{"formula": "La3O2S", "sg": "P-3m1, trigonal", "xc": "HSE06", "theoretical band gap Eg [eV]": 0.0}